Calculated properties

B3LYP-D3(BJ) gives BCl3 (T = 200 °C) a reaction energy on oxide of -0.72 eV.

PBE-D3 predicts that B(iPr)(SMe)2, 250 °C has a reaction energy on oxide of -0.43 eV and a log10 of the selectivity for oxide of -0.26.